First-principles data

A Ga atom (bonded to 4 O; 2.99 Å from the defect) at an O vacancy holding one H (charge +1; as H on metal; the missing O was bonded to 4 Ga; nearest metals Ga at 1.9 Å, Ga at 2.1 Å, Ga at 2.5 Å, Ga at 2.7 Å and Ga at 3.0 Å) in amorphous In-Ga-O with In:Ga = 1:5 was studied in r2SCAN (remark: such values missed their lab check; a learned potential made the glass; the structure isn't a minimum in HSE06; includes a lasting rearrangement of the glass), where its quadrupole coupling C_Q of ⁷¹Ga equals 19.5 MHz and its field-gradient asymmetry η equals 0.56.